the reaction Si2H6* → SiH3SiH2* + H* on Ru(0001) precovered with 5.9 O per nm², 1.02 nm² cell by harmonic transition-state theory on rev-vdW-DF2 (remark: this method missed its lab check on clean surfaces' barriers; an adsorbate has partly split; it may split as it lands) -> log10(k<sub>f</sub>/s⁻¹) at 200 °C 13.0, log10(k<sub>f</sub>/s⁻¹) at 300 °C 13.0, log10(k<sub>f</sub>/s⁻¹) at 400 °C 13.0
single Rh atom on freestanding 1H-WS<sub>2</sub> monolayer with an S divacancy formed by removing the top and bottom S atoms of one column by rev-vdW-DF2 on r2SCAN+rVV10 geometries (remark: not checked against measurements) -> penetration barrier through the sheet from the landing site 3.21 eV
gas-phase dissociative electron attachment e⁻ + Ru(chd)(CO)2 → Ru(CO)2⁻ + chd, chd: 1,3-cyclohexadiene by B2GP-PLYP-D3(BJ)//ωB97X-D3(BJ) (remark: not checked against measurements) -> minimum energy thermochemically required for the reaction at 0 K 1.54 eV
electron-induced loss of a singly charged chlorine cation from gas-phase SbOCl<sub>3</sub> leaving neutral SbOCl<sub>2</sub> and 2 free electrons by CCSD(T)//ωB97X-D3(BJ) (remark: not checked against measurements) -> minimum energy thermochemically required for the reaction at 0 K 15.76 eV
(0001)-oriented β-Si<sub>3</sub>N<sub>4</sub> whose surface, originally holding 6.0 F and 6.0 NH per nm², has lost 2.7 N/nm² and gained 3 F for every N lost, lateral cell area of 1.50 nm² by HSE06//r2SCAN+rVV10 (remark: a rebuilt layer, which a real surface needn't reach; this coverage is unstable against its neighbours, or a lower structure was missed) -> VBM of the upper half of the slab vs. vacuum -7.84 eV, conduction band edge of the slab's upper half on the absolute (vacuum) scale -1.51 eV
gas-phase reaction ZrF2Cl2 → ZrF2Cl + Cl by a collision-limit estimate on r2SCAN-D4//PBE0-D3(BJ) (remark: not checked against measurements) -> upper limit of log10 k∞ (k∞ in s⁻¹) at 200 °C -37.2, upper limit of log10 k∞ (k∞ in s⁻¹) at 300 °C -27.8, upper limit of log10 k∞ (k∞ in s⁻¹) at 400 °C -21.2
amorphous In-Ga-Zn oxide (In:Ga:Zn = 4:2:3), O atom (bonded to 2 In and 1 Zn at 1.87 to 2.13 Å), defect-free, quenched sample 5 by r2SCAN with semicore states (remark: such values missed their lab check; a learned potential made the glass) -> ¹⁷O quadrupolar coupling constant C_Q 4.15 MHz
t-ZrO<sub>2</sub> (110) slab in vacuum (P42/nmc, 4 cation layers), lattice allowed to relax in the film plane, symmetry kept fixed, areas evaluated as cut, nothing adsorbed, axes of the 3.6 × 3.6 × 5.2 Å cell by r2SCAN+rVV10 (remark: this method missed its lab check; keeps its phase only while its symmetry is held) -> interlayer relaxation between cation layers 1 and 2 relative to the bulk (numbered from the surface, averaged over both faces) 3.4 %, interlayer relaxation between cation layers 2 and 3 relative to the bulk (numbered from the surface, averaged over both faces) 1.9 %
InGaZnO<sub>4</sub> in #10, Zn<sub>Ga</sub>, ordered cations, ground-state configuration in each charge state by r2SCAN (remark: not checked against measurements) -> lowest principal value of the defect elastic dipole, q = -1, Fermi energy at the valence-band maximum (expansion positive) -1.0 eV, median eigenvalue of P<sub>ij</sub> for q = -1 and E<sub>F</sub> = E<sub>v</sub> (positive = lattice expansion) 2.4 eV, elastic dipole tensor, max. principal value (q = -1, E<sub>F</sub> at VBM, > 0 for expansion) 4.7 eV
Si-site As at the commensurate WSi<sub>2</sub>(110)/TaN(0001) heterointerface, with tetragonal WSi<sub>2</sub> and Ta-terminated TaN of WC type, 0.71 nm² of interface per solute atom, surface cell ratio 4:9, relative rotation 0.2°, residual TaN strain 3.1% / 2.3% by RPBE (remark: the same calculation in r2SCAN missed its lab check; an idealized interface, with no sites tried inside the TaN; the conductor would break within itself first) -> Rice-Wang ΔW<sub>sep</sub> per solute, solute retained on the cleaved TaN surface (< 0 embrittling) -2.34 eV
hydroxylated monoclinic HfO2(-111), with 2.3 terminal OH and 2.3 bridging OH per nm², surface Hf atom (bonded to 6 O, and to Cl of the adsorbate; 1.6 Å below the adsorbate-free surface's top heavy atom; one of 2 alike) beside the adsorbed product of the step O-H* + SiCl4 → O-SiCl3* + HCl, coverage 0.76 per nm² by r2SCAN on r2SCAN+rVV10 geometries (remark: the product may have lower forms) -> ground-state partial charge on Hf from Bader analysis 2.64 e, Bader charge of Hf with the core hole (hole charge included) 2.77 e
CH2CHC(O)CHCCC adsorbed on Ir(211) by optB88-vdW//rev-vdW-DF2 (remark: the same calculation in rev-vdW-DF2 missed its lab check) -> formation energy relative to CH<sub>4</sub>(g), H<sub>2</sub>O(g) and H<sub>2</sub>(g) 7.28 eV
diamond cubic Si in Fd-3m, Ga on Si's site next to Zn on Si's site, charge 0, spin 1/2, about Cs symmetry, nucleus: Si with 4 Si at 2.35 to 2.36 Å, 2.35 Å from the atom with the most spin, mean of 2 alike by r2SCAN on HSE06 geometries (remark: probably depends on the cell's size; the isotropic part lacks core polarization) -> isotropic hyperfine constant a(²⁹Si) -4.23 MHz, axial component b of the ²⁹Si hyperfine tensor (A∥ = a + 2b) -3.56 MHz
Zr2Zn in I4/mmm by rev-vdW-DF2 (remark: has imaginary modes) -> top of the phonon spectrum, neglecting LO/TO splitting 208 cm-1, E<sub>ZPE</sub> 0.024 eV atom⁻¹, vibrational entropy S<sub>vib</sub>(298 K), per mol f.u. 119.8 J/(mol K)
a shorted capacitor of tetragonal (P4mm) PbTiO3 (001) between TiN(001) electrodes, 17 cation planes thick, ending in TiO2, rock-salt TiN strained to fit the film, abrupt single-domain model by LDA on r2SCAN+rVV10 geometries (remark: the same calculation in r2SCAN+rVV10 missed its lab check; the electrode is strained by up to 8.1%; sensitive to the k-mesh; carriers spilled into the film in r2SCAN+rVV10, so barriers and fields reflect a pinned band edge, not the interface; includes any change in the interface's bonding) -> ferroelectric modulation of the electron barrier height (polarisation away from minus towards the electrode) 0.44 eV
fluorite CaF<sub>2</sub>, Va<sub>Ca</sub>–H<sub>i</sub> center, lowest-energy configuration for each charge state by DD-r2SCAN (remark: not checked against measurements) -> relaxation volume in charge state -1 with the Fermi level at the valence band maximum 9.3 Å3, V<sub>rel</sub> (q = -1, E<sub>F</sub> = CBM) -2.0 Å3, min. slope of formation energy vs. (001) biaxial tensile strain across orientational variants of the defect, q = -1, E<sub>F</sub> = VBM -110 meV/%, largest (most positive) strain derivative of the formation energy among defect orientations, (001) biaxial tension, charge state -1, Fermi level at the valence band maximum -63 meV/%, dE_f/dε for uniaxial stress ∥ [110] (ε > 0 in tension, q = -1, E<sub>F</sub> = E<sub>VBM</sub>, min. over orientations) -33 meV/%, max ∂E<sub>form</sub>/∂ε for [110] uniaxial stress, tension positive, maximum taken over orientations, charge state q = -1, ε<sub>F</sub> = VBM -13 meV/%
shorted FeCAP made of (111)-oriented Pca21 Hf<sub>0.5</sub>Zr<sub>0.5</sub>O<sub>2</sub> and Ru(0001) electrodes, 6 cation planes thick, ordered alloy, hcp Ru strained to fit the film, abrupt single-domain model, polarization counted from cubic fluorite, with 1/2 N added for each outermost cation at its top interface, at the bottom electrode by TASK on r2SCAN+rVV10 geometries (remark: the same calculation in r2SCAN+rVV10 missed its lab check; includes any change in the interface's bonding) -> ferroelectric modulation of the electron barrier height (polarisation away from minus towards the electrode) -0.17 eV
B<sub>4</sub>C in #8, Zn<sub>i</sub> by r2SCAN -> Q<sub>Bader</sub>(Zn), q = +2 0.95 e, Q<sub>Bader</sub>(Zn), q = 0 0.97 e, Q<sub>Bader</sub>(Zn), q = -2 0.91 e
ferroelectric o-phase (Pca21) Hf<sub>0.5</sub>Zr<sub>0.5</sub>O<sub>2</sub> (001) layer between two grounded O-terminated RuO<sub>2</sub> (100) contacts, 8 cation planes thick, ordered alloy, rutile RuO2 strained to fit the film, abrupt single-domain model, polarization counted from cubic fluorite, planes counted from the interface that the polarization points away from by r2SCAN+rVV10 (remark: not checked against measurements; the film became distorted at an interface) -> average Bader charge of the cations in cation plane 7 2.66 e, average Bader charge of the cations in cation plane 8 2.63 e
TiN in #225, Na<sub>i</sub> migration by r2SCAN -> QTAIM (Bader) net atomic charge of Na at the saddle point 0.75 e, transition-state sodium magnetic moment 0.0 μB, relaxation volume ΔV<sub>rel</sub> at the transition state 19.1 Å3, d<sub>min</sub>(Na-N) at the TS 1.89 Å, d<sub>min</sub>(Na-Ti) at the TS 2.06 Å
polar Pca2₁ phase of ZrO<sub>2</sub> with 6.25 cat.% Y and compensating vacancies on 1.56% of O sites, -1% biaxial strain relative to the polar phase's (001) plane, lowest-energy orientation for this phase, one Zr<sub>30</sub>Y<sub>2</sub>O<sub>63</sub> SQS cell by r2SCAN+rVV10 -> effective coordination of Y atoms 6.4, average bond length of Y 2.252 Å, effective coordination of Zr atoms 6.7, average bond length of Zr 2.137 Å, effective coordination of O atoms 3.4, average bond length of O 2.140 Å
amorphous oxide with a metal composition of In:Ga:Zn = 3:1:1, Zn atom (bonded to 4 O; 2.47 Å from the defect) at an O vacancy (charge 0; the missing O was bonded to 2 In, 1 Ga and 1 Zn; nearest metals In at 1.4 Å, Ga at 1.7 Å, Zn at 2.5 Å, In at 2.5 Å and In at 3.7 Å) by LAK on r2SCAN geometries (remark: such values missed their lab check; a learned potential made the glass) -> ⁶⁷Zn NMR quadrupolar coupling parameter C_Q -29.7 MHz
gas-phase reaction Ru(EtCp)2 + Si(NH2)4 → Ru(NHSi(NH2)3)(EtCp) + EtCpH, second reactant: a molecular model of an amino group; surface modeled: silicon nitride; EtCpH: 1-ethylcyclopentadiene by PBE0-D3(BJ)//ωB97X-D3(BJ) (remark: not checked against measurements; the new group bends back onto the metal, which a surface may not allow) -> ΔH<sub>rxn</sub> at 298 K 205.5 kJ mol⁻¹
clean Si(001)-(2×1), reaction SiH3CH3(g) → SiH2CH3* + H* (dissociative adsorption) at the two atoms of one dimer (bare Ge and bare Ge), 2.36 nm² slab cell by transition-state theory on rev-vdW-DF2//r2SCAN+rVV10 (remark: r2SCAN+rVV10 missed its lab check on barriers) -> log10(k/s⁻¹) from the adsorbed state at 800 °C 9.2, log10(k/s⁻¹) from the adsorbed state at 1000 °C 9.6
aqueous conversion of [Ru(C2H3O2)2(H2O)4]⁺ (octahedral, doublet, ligand bound by 2 carboxyl O) to [Ru(C2H3O2)(C2H4O2)(OH)(H2O)3]⁺ (octahedral, doublet, ligand bound by 2 carboxyl O, protonated at carboxyl O), balanced by liquid water; ligand, in any protonation state: acetate by ωB97M-V/SMD//B3LYP-D4 with no outer waters (remark: not checked against measurements) -> Gibbs energy change under standard-state conditions at 25 °C 4.6 kJ mol⁻¹
wurtzite Al<sub>0.67</sub>Sc<sub>0.33</sub>N(0001) thin-film capacitor with its top and bottom Pt(111) electrodes shorted together, 8 cation planes thick, ordered alloy with zigzag chains of the rarer cation, fcc Pt strained to fit the film, abrupt single-domain model, with 1/3 H added for each outermost cation at its top interface, at the top electrode by spin-polarized r2SCAN+rVV10 on geometries relaxed without spin (remark: the same calculation in r2SCAN+rVV10 missed its lab check; includes any change in the interface's bonding) -> ferroelectric modulation of the electron barrier height (polarisation away from minus towards the electrode) -0.14 eV
amorphous oxide with a metal composition of In:Ga:Zn = 1:3:6, O atom (neighbours Ga at 1.91 Å (which has 3 O), Ga at 1.94 Å (4 O), Zn at 2.02 Å (4 O), Zn at 2.04 Å (5 O); 2.7 Å from the defect) at interstitial H (charge -1; as H on metal; nearest metals Ga at 1.6 Å, In at 2.4 Å, Zn at 2.9 Å, Ga at 2.9 Å and Ga at 3.0 Å) by r2SCAN (remark: such values missed their lab check; a learned potential made the glass; usually not the lowest form at this charge) -> ¹⁷O quadrupolar coupling constant C_Q -2.31 MHz, asymmetry parameter η of the electric field gradient tensor 0.29
gas-phase reaction Hf(NEt2)4 + HF → HfF(NEt2)3 + HNEt2 by r2SCAN-D4//PBE0-D3(BJ) (remark: not checked against measurements) -> enthalpy of reaction at 298 K -136.7 kJ mol⁻¹
H at an interstitial site in amorphous In-Ga-Zn oxide (In:Ga:Zn = 1:2:1 at. ratio), E<sub>F</sub> at the CBM, referenced to ½H<sub>2</sub> by HSE06 (relaxed in HSE06) (remark: a learned potential made the glass; not checked against measurements) -> σ(E<sub>f</sub>) at the most stable site across samples, q = +1 0.18 eV, σ(E<sub>f</sub>) across samples (lowest-energy site, q = -1, only the hydride for q = -1) 0.32 eV
amorphous Ga-Zn oxide (Ga:Zn = 2:1), Zn atom (neighbours O at 1.92, 1.94, 1.98 and 2.08 Å; nearest metal Ga at 2.90 Å; 6.51 Å from the defect) at an O vacancy holding one H (charge 0; as H on metal; the missing O was bonded to 2 Ga and 1 Zn; nearest metals Zn at 1.6 Å, Ga at 1.9 Å, Ga at 2.2 Å, Zn at 3.3 Å and Zn at 3.6 Å) by HSE06 on r2SCAN geometries (remark: a learned potential made the glass; this form is never the stable one in HSE06) -> local s spin magnetization inside the PAW sphere 0.002 electrons, atomic p spin population (PAW sphere) 0.002 electrons, atomic d spin population ρ<sub>d</sub> within the PAW radius 0.001 electrons
the third intermediate in the aqueous cleavage of the Si-O bond of Si(OSiH3)F2-OSiH3 (a cluster model of SiO2) by water (helped by H2PO4⁻), 3 further explicit waters, etchant at 1 mol/L, associative path; at this point: adduct by B3LYP-D4/C-PCM -> Si–O_LG distance (LG: leaving group) 1.914 Å
aqueous conversion of [Zr(OH)2(H2O)6]²⁺ (dodecahedral, singlet) to [Zr(OH)2(H2O)5]²⁺ (pentagonal bipyramidal, singlet), balancing H2O in the liquid state by LC-ωPBE-D3(BJ)/SMD//B3LYP-D4 with no outer waters (remark: not checked against measurements) -> Gibbs energy change under standard-state conditions at 25 °C -12.0 kJ mol⁻¹